| Compound | Space group | Case | Theory | Work function [eV] |
|---|---|---|---|---|
| IrCu intermetallic | R$\bar{3}$m, No. 166 | (11$\bar{2}$0) surface, t$_{film}$ = 6.7 Å | vdW-DF-cx | 4.69 |